With SCAN, we obtain for PbTi2RuO6 (space group #225) (at 8 GPa) (remark: doubtful: a missing or small moment may come from starting with too little spin, or none) a density of states within about 0.2 eV of the Fermi level of 0.581 states/eV per atom and a largest spin moment on one atom of 0.001 μB. Calculations on alpha-nitrogen (N) (applied [001]–[110] shear of +1.5%) with rev-vdW-DF2 yield an energy relative to the unstrained cell of 0.054 meV/atom and a shear stress of 0.004 GPa.